Sn3S4Se2 [R3], free-standing 2D crystal, 2-layer stack
functional: LDA
cleavage energy: 0.29 J/m2

Al7GaAs8 [Amm2], Cd on the Al site (site 4 of 4), on 1 of 21 sublattice sites
functional: HSE06
computed widest gap near the Fermi level: 1.943 eV
computed gap between filled and empty levels: 0.000 eV

Al2Co3Hf [P-3m1], neutral Hf monovacancy, 36-atom supercell
functional: BEEF-vdW
density of states within about 0.4 eV of the Fermi level: 0.653 states/eV per atom
net spin moment of the cell: 0.002 μB
largest spin moment on one atom: 0.003 μB

NiSc2As (010) [Amm2], film 7.3 angstroms in thickness
functional: GGA-PBEsol
surface energy: 1.71 J/m2